First-principles data

CuInSbTe<sub>4</sub> (Imma) / DFT-r2SCAN / Debye temperature from elastic constants 159.9 K
Zr4HfWN6 (C2/m) / DFT-PBEsol / Debye temperature from elastic constants 414.7 K
HfRhSn (Pnma) / DFT-r2SCAN / Debye temperature from elastic constants 264.7 K
WCo<sub>2</sub>Zn (P4/mmm) / DFT-HSE06 / Debye temperature from elastic constants 454.1 K
Y2RuNiGe4 (Amm2) / DFT-r2SCAN / Debye temperature from elastic constants 253.0 K
KZrS<sub>2</sub> (R-3m) / DFT (LDA) / Debye temperature from elastic constants 397.2 K
ordered In<sub>0.8</sub>Ga<sub>0.2</sub>P<sub>0.8</sub>Sb<sub>0.2</sub> (Imm2) / MACE-MPA-0 (machine-learned potential) / Debye temperature from elastic constants 252.3 K
Co3P2O8 (P-1) / DFT-PBEsol / Debye temperature from elastic constants 421.0 K
Co5RuAl6 (Cmmm) / DFT-r2SCAN / Debye temperature from elastic constants 672.1 K
NaBiS<sub>2</sub> (R3m) / DFT-PBEsol / Debye temperature from elastic constants 218.3 K
Lu<sub>2</sub>C (R-3m) / HISS / Debye temperature from elastic constants 285.0 K
gamma′-TiNi<sub>3</sub> / MEAM (force field) / Debye temperature from elastic constants 491.9 K
KPb<sub>2</sub>F<sub>5</sub> (I4/mmm) / r2SCAN+rVV10 / Debye temperature from elastic constants 232.6 K
Na<sub>2</sub>GeMoN<sub>4</sub> (I-4) / DFT-r2SCAN / Debye temperature from elastic constants 449.0 K
MnRuFeAl (F-43m) / DFT-PBEsol (remark: not the ground state) / Debye temperature from elastic constants 571.1 K
LiMgBN2 (I-4m2) / DFT-r2SCAN / Debye temperature from elastic constants 536.2 K